Computed values

Cs2MnO3 in #63 by r2SCAN+U => largest site-resolved magnetic moment 2.43 μB, saturation magnetic polarisation Js 0.00 T, magnetic energy difference ΔE = E_other − EFM (lowest-energy other order) -13 meV per magnetic atom
Re5Os3Pd4 in R3m, (0001) surface by r2SCAN => surface energy γ 1.33 J/m^2
Mn2CrTaO6 in #146 by PBE+U => formation energy from the elements -2.55 eV/atom
Be2BrF3 in Ima2 by r2SCAN => formation energy from the elements -2.91 eV/atom